First-principles data

Task: estimate the PBE0-D3(BJ)/SMD//B3LYP-D4 with no outer waters and a literature proton hydration energy result for the formation of the [Si(C3H2O4)(OH)3]⁻ anion by H⁺ release from aqueous [Si(C3H3O4)(OH)3] (ligand, in any protonation state: malonate) (remark: the same calculation in ωB97M-V/SMD missed its lab check; the method's mean absolute error on like measurements is 4.1 log units).
Answer: acid dissociation constant (pKa) at 25 °C 4.0

Task: estimate the PBE0-D3(BJ)/SMD//B3LYP-D4 with no outer waters and a literature proton hydration energy result for the aqueous equilibrium [Ag(OH)(H2O)] ⇌ [Ag(OH)2]⁻ + H⁺ (remark: the same calculation in ωB97M-V/SMD missed its lab check; the method's mean absolute error on like measurements is 4.1 log units).
Answer: acid dissociation constant (pKa) at 25 °C 13.4

Q: What does ωB97M-V/C-PCM//B3LYP-D4 with no outer waters and a literature proton hydration energy give for [FeCl2(H2O)4]⁺ = [FeCl2(OH)(H2O)2] + H2O + H⁺ (aqueous) (remark: the same calculation in ωB97M-V/SMD missed its lab check)?
A: The acid dissociation constant (pKa) at 25 °C is -3.9.

Q: What does ωB97M-V/C-PCM//B3LYP-D4 with no outer waters and a literature proton hydration energy give for the solution-phase equilibrium [WO(OH)4(H2O)]⁻ ⇄ [WO(OH)5]²⁻ + H⁺ (solvent: water) (remark: the same calculation in ωB97M-V/SMD missed its lab check)?
A: The acid dissociation constant (pKa) at 25 °C is 19.3.

Q: What does ωB97M-V/SMD//B3LYP-D4 with no outer waters and a literature proton hydration energy give for the ionization equilibrium [Mn(NO3)(H2O)5]⁺ ⇌ H⁺ + [Mn(NO3)(OH)(H2O)4] in aqueous media (ligand, in any protonation state: nitrate) (remark: this method missed its lab check; the method's mean absolute error on like measurements is 4.1 log units)?
A: The acid dissociation constant (pKa) at 25 °C is 9.3 and the ΔG° of reaction at 25 °C is 52.8 kJ/mol.

Task: estimate the ωB97M-V/SMD//B3LYP-D4 with no outer waters and a literature proton hydration energy result for the formation of the [TaOCl(OH)3(H2O)]⁻ anion by H⁺ release from aqueous [TaCl(OH)4(H2O)] (remark: this method missed its lab check; the method's mean absolute error on like measurements is 4.1 log units).
Answer: acid dissociation constant (pKa) at 25 °C 2.9 and ΔG° of reaction at 25 °C 16.7 kJ/mol

Task: estimate the r2SCAN-D4/SMD//B3LYP-D4 with no outer waters and a literature proton hydration energy result for the addition of H2O to aqueous [SiF2(OH)2] with loss of H⁺ to form [SiF2(OH)3]⁻ (remark: the same calculation in ωB97M-V/SMD missed its lab check; the method's mean absolute error on like measurements is 4.0 log units).
Answer: acid dissociation constant (pKa) at 25 °C 4.0

Q: What does ωB97M-V/C-PCM//B3LYP-D4 with no outer waters and a literature proton hydration energy give for the aqueous equilibrium [AsO3(OH)]²⁻ ⇌ [AsO4]³⁻ + H⁺ (remark: the same calculation in ωB97M-V/SMD missed its lab check)?
A: The acid dissociation constant (pKa) at 25 °C is 28.2.

Task: estimate the ωB97M-V/C-PCM//B3LYP-D4 with no outer waters and a literature proton hydration energy result for [Zn(HO2)(H2O)5]⁺ = [Zn(HO2)(OH)(H2O)3] + H2O + H⁺ (aqueous) (ligand, in any protonation state: peroxide) (remark: the same calculation in ωB97M-V/SMD missed its lab check).
Answer: acid dissociation constant (pKa) at 25 °C 7.7

Task: estimate the DLPNO-CCSD(T)/CBS//B3LYP-D4 plus ωB97M-V/SMD solvation with no outer waters and a literature proton hydration energy result for the formation of the [VOF3(OH)(H2O)]⁻ anion by H⁺ release from aqueous [VOF3(H2O)2] (remark: the same calculation in ωB97M-V/SMD missed its lab check; the method's mean absolute error on like measurements is 4.4 log units).
Answer: acid dissociation constant (pKa) at 25 °C 1.8

Q: What does ωB97M-V/C-PCM//B3LYP-D4 with no outer waters and a literature proton hydration energy give for the aqueous equilibrium [Ge(C4H4O6)(OH)3(H2O)]⁻ ⇌ [Ge(C4H3O6)(OH)3]²⁻ + H2O + H⁺ (ligand, in any protonation state: L-tartrate) (remark: the same calculation in ωB97M-V/SMD missed its lab check)?
A: The acid dissociation constant (pKa) at 25 °C is 2.5.

Task: estimate the ωB97M-V/C-PCM//B3LYP-D4 with no outer waters and a literature proton hydration energy result for [RuF(H2O)5]²⁺(aq) ⇌ [RuF(OH)(H2O)4]⁺(aq) + H⁺(aq) (remark: the same calculation in ωB97M-V/SMD missed its lab check).
Answer: acid dissociation constant (pKa) at 25 °C -7.7

Task: estimate the ωB97M-V/SMD//B3LYP-D4 with no outer waters and a literature proton hydration energy result for the aqueous protolysis reaction [Mn(H2O)6]³⁺ ⇄ [Mn(OH)(H2O)5]²⁺ + H⁺ (remark: this method missed its lab check; the method's mean absolute error on like measurements is 4.1 log units).
Answer: acid dissociation constant (pKa) at 25 °C -14.1 and ΔG° of reaction at 25 °C -80.4 kJ/mol

Q: What does r2SCAN-D4/SMD//B3LYP-D4 with no outer waters and a literature proton hydration energy give for the acid dissociation equilibrium C4H6O4 ⇌ H⁺ + C4H5O4⁻ in aqueous solution (ligand, in any protonation state: succinate) (remark: the same calculation in ωB97M-V/SMD missed its lab check; the method's mean absolute error on like measurements is 3.4 log units)?
A: The acid dissociation constant (pKa) at 25 °C is 7.2.

Task: estimate the r2SCAN-D4/SMD//B3LYP-D4 with no outer waters and a literature proton hydration energy result for [Ce(C2O4)(H2O)6]⁺ = [Ce(C2O4)(OH)(H2O)4] + H2O + H⁺ (aqueous) (ligand, in any protonation state: oxalate) (remark: the same calculation in ωB97M-V/SMD missed its lab check; the method's mean absolute error on like measurements is 4.0 log units; a structure keeps a stray imaginary mode; Ce's f orbital was held fixed, which can move it by several kJ/mol).
Answer: acid dissociation constant (pKa) at 25 °C 9.1

Task: estimate the r2SCAN-D4/SMD//B3LYP-D4 with no outer waters and a literature proton hydration energy result for the solution-phase equilibrium [MoO3(OH)]⁻ ⇄ [MoO4]²⁻ + H⁺ (solvent: water) (remark: the same calculation in ωB97M-V/SMD missed its lab check; the method's mean absolute error on like measurements is 4.0 log units).
Answer: acid dissociation constant (pKa) at 25 °C 10.0

Q: What does ωB97M-V/C-PCM//B3LYP-D4 with no outer waters and a literature proton hydration energy give for the ionization equilibrium [InCl2(H2O)4]⁺ ⇌ H⁺ + [InCl2(OH)(H2O)3] in aqueous media (remark: the same calculation in ωB97M-V/SMD missed its lab check)?
A: The acid dissociation constant (pKa) at 25 °C is 0.2.

Task: estimate the LC-ωPBE-D3(BJ)/SMD//B3LYP-D4 with no outer waters and a literature proton hydration energy result for the aqueous equilibrium [Au(OH)3(H2O)] ⇌ [Au(OH)4]⁻ + H⁺ (remark: the same calculation in ωB97M-V/SMD missed its lab check; the method's mean absolute error on like measurements is 4.1 log units).
Answer: acid dissociation constant (pKa) at 25 °C 3.9

Q: What does PBE0-D3(BJ)/SMD//B3LYP-D4 with 12 explicit outer waters give for the aqueous equilibrium [CrF4(H2O)2]⁻ ⇌ [CrF4(OH)(H2O)]²⁻ + H⁺ (remark: the same calculation in ωB97M-V/SMD missed its lab check; the method's mean absolute error on like measurements is 2.2 log units)?
A: The acid dissociation constant (pKa) at 25 °C is 9.1.

Q: What does PBE0-D3(BJ)/SMD//B3LYP-D4 with no outer waters and a literature proton hydration energy give for the aqueous equilibrium [Pd(OH)2(H2O)2] ⇌ [Pd(OH)3(H2O)]⁻ + H⁺ (remark: the same calculation in ωB97M-V/SMD missed its lab check; the method's mean absolute error on like measurements is 4.1 log units)?
A: The acid dissociation constant (pKa) at 25 °C is 11.5.

Task: estimate the ωB97M-V/SMD//B3LYP-D4 with 12 explicit outer waters result for the aqueous protolysis reaction [Co(C3H4N2)(H2O)5]³⁺ ⇄ [Co(C3H3N2)(H2O)5]²⁺ + H⁺ (ligand, in any protonation state: imidazole) (remark: this method missed its lab check; the method's mean absolute error on like measurements is 1.6 log units; a ligand is largely a radical, so the oxidation state is only formal; a species may have a lower form).
Answer: acid dissociation constant (pKa) at 25 °C -4.0 and ΔG° of reaction at 25 °C -22.5 kJ/mol

Task: estimate the ωB97M-V/SMD//B3LYP-D4 with 12 explicit outer waters result for the acid dissociation equilibrium C6H5N3 ⇌ H⁺ + C6H4N3⁻ in aqueous solution (ligand, in any protonation state: benzotriazole) (remark: the method's mean absolute error on like measurements is 1.1 log units).
Answer: acid dissociation constant (pKa) at 25 °C 8.4 and ΔG° of reaction at 25 °C 47.9 kJ/mol

Q: What does r2SCAN-D4/SMD//B3LYP-D4 with no outer waters and a literature proton hydration energy give for the acid dissociation equilibrium C2H4O3 ⇌ H⁺ + C2H3O3⁻ in aqueous solution (ligand, in any protonation state: glycolate) (remark: the same calculation in ωB97M-V/SMD missed its lab check; the method's mean absolute error on like measurements is 3.4 log units)?
A: The acid dissociation constant (pKa) at 25 °C is 4.8.

Q: What does PBE0-D3(BJ)/SMD//B3LYP-D4 with no outer waters and a literature proton hydration energy give for [Sn(NH3)(H2O)5]²⁺ = [Sn(NH3)(OH)(H2O)3]⁺ + H2O + H⁺ (aqueous) (remark: the same calculation in ωB97M-V/SMD missed its lab check; the method's mean absolute error on like measurements is 4.1 log units)?
A: The acid dissociation constant (pKa) at 25 °C is 1.7.